| Crystal | Space group | Method | Remark | Surface formation energy [J/m²] |
|---|---|---|---|---|
| Sc2Ba3Te2O12(100) surface | Pn-3m | r2SCAN | may be polar | 1.2 |